Crystal & Symmetry & Theory & Result \\
\hline
SrPb$_5$Te$_6$ & P$\bar{3}$1m & mBJ & hole conductivity effective mass (directional harmonic mean) 0.276 mₑ \\
Pt$_2$AgS$_3$ & P$\bar{3}$m1 & hybrid DFT (HSE06) & hole conductivity effective mass (directional harmonic mean) 0.739 mₑ \\
LuScCl$_4$Br$_2$ & C2 & r2SCAN+D3(BJ) & hole conductivity effective mass (directional harmonic mean) 1.085 mₑ; polycrystalline shear modulus in the Voigt-Reuss-Hill approximation 8.85 GPa; Hill-averaged Young's modulus 22.51 GPa; enthalpy of mixing ΔH$_{mix}$ from the C2/m end members ScCl$_2$Br and LuCl$_2$Br 1.554 meV per atom; Poisson's ratio (Hill) 0.272 \\
SrMg2I6 & C2/m & rev-vdW-DF2 & hole conductivity effective mass (directional harmonic mean) 0.746 mₑ \\